{"compound": "Y5SbTe4", "space_group": "I4/m", "method": "r²SCAN+rVV10", "shear modulus [GPa]": 30, "Young modulus [GPa]": 79}
{"compound": "Mg2Nb2VO8", "space_group": "C2/c", "method": "r²SCAN+U", "shear modulus [GPa]": 67, "Young modulus [GPa]": 176}
{"compound": "Er4GaS2", "space_group": "Cmcm", "method": "r²SCAN", "shear modulus [GPa]": 43, "Young modulus [GPa]": 110}
{"compound": "Nb2S", "space_group": "P4/nmm", "method": "r²SCAN", "shear modulus [GPa]": 51, "Young modulus [GPa]": 124}
{"compound": "CoIn3", "space_group": "P42/mnm", "method": "r²SCAN", "shear modulus [GPa]": 48, "Young modulus [GPa]": 121}
{"compound": "HfTe5", "space_group": "Cmcm", "method": "r²SCAN+D4", "shear modulus [GPa]": 12, "Young modulus [GPa]": 30}
{"compound": "MgB12", "space_group": "Fm-3m", "method": "r²SCAN", "shear modulus [GPa]": 178, "Young modulus [GPa]": 416}
{"compound": "Tl2CdSnS4", "space_group": "I-42m", "method": "r²SCAN+rVV10", "shear modulus [GPa]": 15, "Young modulus [GPa]": 39}
{"compound": "CsLaNb2O7", "space_group": "P4/mmm", "method": "r²SCAN+rVV10", "shear modulus [GPa]": 50, "Young modulus [GPa]": 125}
{"compound": "Mn2Co3Si", "space_group": "Cmmm", "method": "r²SCAN", "shear modulus [GPa]": 124, "Young modulus [GPa]": 310}
{"compound": "HfTe", "space_group": "P-6m2", "method": "r²SCAN", "shear modulus [GPa]": 61, "Young modulus [GPa]": 153}
{"compound": "MoFe2 Laves phase", "space_group": "P63/mmc", "method": "r²SCAN", "shear modulus [GPa]": 107, "Young modulus [GPa]": 273}
{"compound": "stillwellite-type BaBPO5", "method": "r²SCAN+rVV10", "shear modulus [GPa]": 48, "Young modulus [GPa]": 124}
{"compound": "Ho2CdTe4", "space_group": "Fd-3m", "method": "r²SCAN", "shear modulus [GPa]": 15, "Young modulus [GPa]": 41}
{"compound": "Ni3Te2", "space_group": "P2_1/m", "method": "r²SCAN+rVV10", "shear modulus [GPa]": 36, "Young modulus [GPa]": 94}
{"compound": "ordered Hg0.5Cd0.5O", "space_group": "C2/m", "method": "r²SCAN", "shear modulus [GPa]": 14, "Young modulus [GPa]": 39}